When HfO2 [Pmn21] (+3.38% shear strain between [100] and [010]) is calculated with M06-2X, the theoretical smallest direct gap is 8.839 eV. Experimentally, unstrained HfO2 (phase not stated) has a smallest direct gap of 5.9 eV.